P_{O} in amorphous InGaZnO4 (mean over sites) was studied in DFT-HSE06 (remark: this method failed its lab check; a learned potential made the glass; often metastable), where its donor level (1+/0) above E_v equals 3.28 eV and its donor level (1+/0) below E_c equals -0.59 eV.